1. rock-salt GaN, substitutional W on the Ga site, 1 in 16: r2SCAN lattice constant a 4.242 Å, mean distance from the doped site to its 6 nearest neighbours 2.173 Å, change in volume per atom 1.801 %
2. NaPdTl₂F₆ in I4/mmm: r2SCAN lattice constant a 5.947 Å, lattice constant c 8.847 Å
3. PdAl₅ in I4/mcm: r2SCAN lattice constant a 6.363 Å, lattice constant c 9.951 Å
4. MgCd₂Zn₃Te₆ in Cm: r2SCAN lattice constant a 14.91 Å, lattice constant b 4.465 Å, lattice constant c 12.62 Å